DFT results

[PBEsol] La₃Hg (space group P6₃/mmc, hexagonal): cell volume per atom = 29.7 Å³ per atom
[r2SCAN] Ti₅C₄N (space group R-3m, rhombohedral): cell volume per atom = 10.0 Å³ per atom
[r2SCAN] stannite Cu₂CdGeTe₄: cell volume per atom = 28.6 Å³ per atom
[r2SCAN] Al11O15N (space group P1): cell volume per atom = 9.2 Å³ per atom